crystal, space group, functional, formation energy from the elements [eV/atom]
Ca3ZnO, Imma, DFT-r2SCAN, -1.34